Calculated properties

| Compound | Case | Method | Remark | N_s↑ − N_s↓ in the atom's PAW sphere [electrons] | α minus β p-electron population in the atom's PAW sphere [electrons] |
|---|---|---|---|---|---|
| amorphous InGaZnO₄ | O atom (neighbours Ga at 1.83 Å (which has 4 O), Ga at 1.88 Å (4 O), Zn at 1.97 Å (4 O); 2.42 Å from the defect) at interstitial H (charge 0; as H on metal; nearest metals Zn at 1.7 Å, Zn at 2.7 Å, Zn at 2.8 Å, Ga at 2.9 Å and Zn at 3.0 Å) | HSE06 on r²SCAN geometries | a learned potential made the glass; this form is never the stable one in HSE06 | 0.008 | 0.075 |